reaction of H₂O with Si(OH)(GeH₃)₃ in water to give Si(OH)₂(GeH₃)₂ and GeH₄, 1 mol dm⁻³ in pure water, undissociated forms, no explicit solvent / ωB97M-V/SMD//B3LYP-D4 (remark: checked against only a few measurements) / Gibbs energy of reaction at 25 °C -86.4 kJ/mol / electronic energy of reaction -68.3 kJ/mol
α-quartz SiO2 (space group P3221), interstitial O, in its lowest form at each charge / HSE06 (remark: not checked against measurements) / relaxation volume (charge -2, Fermi level at the valence band top) 27.0 Å³ / relaxation volume (charge -2, Fermi level at the conduction band bottom) -6.7 Å³ / slope of the formation energy with tensile biaxial strain in the (001) plane (charge -2, Fermi level at the valence band top) -161 meV/% / slope of the formation energy with tensile strain under uniaxial stress along [100] (charge -2, Fermi level at the valence band top, minimum over orientations) -83 meV/% / slope of the formation energy with tensile strain under uniaxial stress along [100] (charge -2, Fermi level at the valence band top, maximum over orientations) -69 meV/%
amorphous InGaZnO₄, In atom (bonded to 6 O; 2.48 Å from the defect) at interstitial H (charge +1; as a hydroxyl; nearest metals Zn at 2.2 Å, Zn at 2.4 Å, In at 2.5 Å, Ga at 2.7 Å and Ga at 2.8 Å) / HSE06 on r2SCAN geometries (remark: such values missed their lab check, which had only other elements; a learned potential made the glass) / quadrupole coupling C_Q of ¹¹⁵In 91 MHz
reaction Mo((CH3)3CN)2(N(CH3)2)2(g) + 8/3 O3(g) → Mo(s) + 2 CH3C(CH2)CH3(g) + 4 CO2(g) + 7 H2(g) + 2 N2(g) / ωB97M(2) with measured sublimation enthalpies (remark: the same calculation in ωB97M-V missed its lab check) / reaction enthalpy at 298 K -19.97 eV
OsSi2 (space group C2/m), r2SCAN structure, axes b < c < a / r2SCAN + Boltzmann transport with a constant relaxation time (remark: this method missed its lab check on Hall coefficients for a constant mean free path; it has a gap, or nearly one, in some functional, so may be no metal; a component's sign depends on the scattering that is assumed; so anisotropic that a polycrystal's value can lie far from the mean) / ordinary weak-field Hall coefficient at 295 K (negative if electron-like) (averaged over directions) -21.6 ×10⁻¹⁰ m³/C
wurtzite AlN, Zr atom occupying an Al lattice site, neutral spin-1/2 center, direction-averaged / r2SCAN + T-matrix and Boltzmann transport (remark: this method missed its lab check; leaves out scattering by the defect's spin or reorientation; the change in the bonds probably reaches beyond the atoms calculated; the force constants are rough) / lattice thermal conductivity at 300 K (1e17 defects/cm³) 340 W/(m K) / lattice thermal conductivity at 300 K (1e18 defects/cm³) 315 W/(m K) / lattice thermal conductivity at 300 K (1e19 defects/cm³) 227 W/(m K) / lattice thermal conductivity at 300 K (1e20 defects/cm³) 89.3 W/(m K) / lattice thermal conductivity at 300 K (1e21 defects/cm³) 22.4 W/(m K)
3C-SiC (space group No. 216), Sr atom occupying a Si lattice site, 1 × 10^20 defects per cm^3, each with charge +2 and 2 unpaired electrons, no phonon scattering by free carriers / r2SCAN + T-matrix and Boltzmann transport (remark: this method missed its lab check on dopants that give free carriers; leaves out scattering by the defect's spin or reorientation; may not be converged in the phonon mesh) / lattice thermal conductivity at 300 K (with only the defect's mass change) 242 W/(m K)
gaseous WBr4, name: tungsten tetrabromide / B2GP-PLYP-D3(BJ)//ωB97X-D3(BJ) (remark: the singlet is spin-contaminated, so the true gap is probably about twice this) / electronic energy of the singlet relative to the triplet 0.32 eV